Calculated properties

Cr$_{i}$ in Bi$_3$SbTe$_6$ [R$\bar{3}$m] (ordered phase of the alloy) was studied in r2SCAN+rVV10 with HSE06 band edges (remark: a lower state may be missing; a further charge may be stable; a charge may not be stable; this method missed its lab check), where its upper limit of the stable charge-state range equals 3 e.

Within DFT-r2SCAN, Sn substituted for Ti at the (131) twin boundary in TiSi$_2$ (C54 structure) (1.37 solute atoms per nm², with a the shortest axis and c the longest) (remark: not checked against measurements) is found to have a segregation energy at the most favorable site relative to the corresponding bulk TiSi$_2$ site, negative if segregating of -0.48 eV.

Within DFT-HSE06, Fe$_{Zr}$ in ordered PbZr$_{0.5}$Ti$_{0.5}$O$_3$ [R3m] (remark: this charge state isn't settled) is found to have a closest iron–oxygen distance, charge state +2 of 1.70 Å and a distance of the Fe atom from the lattice site, charge +2 of 0.25 Å.

The F$_{i}$-Sc$_{Ga}$ complex in GaN (gallium nitride) (spin magnetic moments of 1 and 0 μB in charge states 0 and -1, respectively) was studied in DFT-HSE06 (remark: one charge is never the lowest (negative U); such energies were too low in their lab check), where its vertical emission energy for radiative electron capture at charge state 0 equals 0.67 eV and its E$_{opt}$ (vertical), hole photoionization to the valence band from charge 0 equals 2.54 eV.